Computed values

1. molybdenum mononitride (Pnma, no. 62), vacancy-assisted sodium migration, on Mo's site, paired with a vacancy of Mo, axes b < c < a: DFT-r2SCAN (remark: a structure wasn't relaxed in its final electronic state) Bader charge on Na in the most stable configuration 0.82 e, m_Na, lowest-energy state 0 μ_B, relaxation volume in the lowest-energy state -3.1 Å³, shortest Na-N distance in the lowest-energy state 2.21 Å, shortest Na-Mo distance in the lowest-energy state 2.78 Å
2. zirconium monocarbide (Fm-3m, no. 225), vacancy-assisted sodium migration, on Zr's site, paired with a vacancy of Zr: DFT-r2SCAN net Bader charge of the Na atom in the transition state 0.80 e, μ(Na) at the transition state 0 μ_B, relaxation volume at the saddle point 10.5 Å³, d_min(Na-C) at the TS 2.32 Å